orthorhombic Ta₄Mn₃Fe (Pmmm, No. 47)
functional: PBEsol
energy of formation: -0.25 eV per atom

Pb2Si5Ge5 (Pm), 1 + 1 superlattice
functional: PET-OMat-S (machine-learned potential)
energy of formation: 0.18 eV per atom

HgGeSb2 (I-42d)
functional: PBEsol
energy of formation: 0.09 eV per atom

tetragonal Ta₂Co (I4/mcm, No. 140)
functional: LAK
energy of formation: -0.09 eV per atom